Simulation summary

[r²SCAN] monoclinic Cu₂Ag₂Au₅ (C2/m, #12): average volume of copper atoms by Bader partitioning = 11.9 Å^3, average volume of silver atoms by Bader partitioning = 15.5 Å^3, average volume of gold atoms by Bader partitioning = 18.3 Å^3
[r²SCAN] rhombohedral Mg₃Cd(CO₃)₄ (R32, #155): electron DOS mass mde = 1.0 mₑ, effective density of states for electrons at room temperature = 2.6e+19 per cm³, energy distance from the lowest conduction band to the next = 1.62 eV, hole mass = 22 mₑ, hole DOS effective mass = 29 mₑ, 300 K effective density of valence-band states NV = 3.9e+21 per cm³